We ran r2SCAN on rhombohedral Ni2CuSn4 (R-3m, #166) (+2% biaxial strain in the (0001) plane) and found that its N(E) within ~0.2 eV of EF is 0.332 states/eV per atom, its strain energy per atom is 7.691 meV atom⁻¹ and its mean in-plane normal stress in the tension-positive convention is 3.407 GPa.
We ran vdW-DF on CaRhIn2 (Cmcm) and found that its N(E) within ~0.2 eV of EF is 0.523 states/eV per atom.
When cubic EuPd3B (Pm-3m, #221) is calculated with r2SCAN, the N(E) within ~0.2 eV of EF is 1.493 states/eV per atom, the degree of spin polarisation around EF is 52.16 %, the elastic tensor component C11 is 178.8 GPa, the elastic tensor component C12 is 108.3 GPa, the elastic tensor component C44 is -9.64 GPa and the max. atomic spin moment ms is 6.424 μ_B.
When rhombohedral GdNiAl4Ge2 (R-3m, #166) is calculated with optPBE-vdW, the N(E) within ~0.2 eV of EF is 0.210 states/eV per atom, the degree of spin polarisation around EF is 5.31 % and the max. atomic spin moment ms is 6.743 μ_B.
When tetragonal VSiSe (P4/nmm, #129) is calculated with LDA (VWN), the N(E) within ~0.2 eV of EF is 0.594 states/eV per atom.
We ran rev-vdW-DF2 on NaCl-type mercury sulfide and found that its N(E) within ~0.2 eV of EF is 0.487 states/eV per atom, its mean magnitude of the group velocity on the Fermi surface is 5.550 10⁵ m/s and its relative energy E_rel (reference: P3221 structure) is 122.0 meV atom⁻¹.
We ran PBEsol on V4FeTe4 (I4/m) and found that its N(E) within ~0.2 eV of EF is 0.598 states/eV per atom, its degree of spin polarisation around EF is 10.53 % and its max. atomic spin moment ms is 1.693 μ_B.
When Hf2O (P-3m1) is calculated with vdW-DF-cx, the N(E) within ~0.2 eV of EF is 0.248 states/eV per atom, the mean magnitude of the group velocity on the Fermi surface is 6.195 10⁵ m/s, the isotropic shear modulus μ (Hill approximation) is 106.8 GPa, the E_VRH is 269.7 GPa, the elastic tensor component C11 is 332.9 GPa and the elastic tensor component C12 is 107.3 GPa.